[DFT-LDA] MgCdS2O8 (space group Amm2) (remark: doubtful): hole mass (harmonic mean over directions) = 2.908 m_e